Simulation summary

Q: What does DFT-LDA give for a neutral vacancy on the As sublattice (site 4 of 4) in In<sub>3</sub>Ga<sub>3</sub>P<sub>2</sub>As<sub>4</sub> (P1, no. 1) (24-atom supercell, elemental reference states) (remark: doubtful: it includes the strain energy of another functional's geometry)?
A: The formation energy is 2.6 eV.